Simulation summary

TiCoAl (space group I4mm, no. 107), -1.5% uniaxial deformation along [001] by r²SCAN → in-plane ρλ product 12.35 10⁻¹⁶ Ω m², ρ0λ along c 14.24 10⁻¹⁶ Ω m²
ZrRhAl5 (space group P4/mmm) by r²SCAN → theoretical electronic band gap 0.00 eV
Ba₂HfO₄ (space group Pbam, no. 55) by HSE06 → theoretical density 7.312 g/cc, average nearest-neighbor distance 2.255 Å, lattice parameter a 6.404 Å, b-axis lattice constant 10.72 Å, cell parameter along the c axis 3.423 Å, mean distance between the hafnium site and the 6 closest atoms 2.145 Å
MgZnSn2Sb4 (space group I-4), at 4.5 GPa by PBEsol (remark: without LO-TO splitting) → highest optical phonon frequency at Γ 308 cm⁻¹
Al₄AsSb₃ (space group Amm2, no. 38) by PBEsol → directional harmonic mean hole mass ⟨1/mh*⟩⁻¹ 0.198 m_e, Voigt–Reuss–Hill shear modulus 30.92 GPa, aggregate Young's modulus Y (VRH) 78.58 GPa, Poisson's ratio νH in the Hill approximation 0.271, Vickers hardness (empirical model) 4.669 GPa
CaNi3B (space group P4mm), on the lattice of CaPt3B by HSE06 (remark: doubtful: a control may not isolate what it is meant to, or may not be quite as described) → DOS near EF (about ±0.2 eV) 0.376 states/eV per atom
CsRb2KS2 (space group P-4m2), +3.6% uniaxial strain along [100] by DSH → theoretical electronic band gap 4.34 eV
Li₃PTeSe₃ (space group Cm, no. 8), +1.5% isotropic strain within the (100) plane by r²SCAN → distance from tellurium to the furthest atom in its first coordination sphere 2.972 Å, out-of-plane strain ε⊥ for the (100) orientation -0.962 %